monoclinic HfO₂ (P2₁/c), hydrogen interstitial defect, net spin 0 μB at charge +1 and 1 μB at charge 0, in a metastable form at charge 0
functional: DD-r2SCAN
remark: one charge is never the lowest (negative U); such values missed their lab check
structural relaxation energy of the q = +1 state from the atomic positions of the q = 0 state: 1.11 eV
dimensionless Huang–Rhys coupling constant S for the defect relaxing in charge state +1 from its charge 0 geometry: 28
effective phonon energy ħΩ in charge state +1, along the +1/0 configuration coordinate: 33 meV
effective phonon energy ħΩ in charge state 0, along the +1/0 configuration coordinate: 31 meV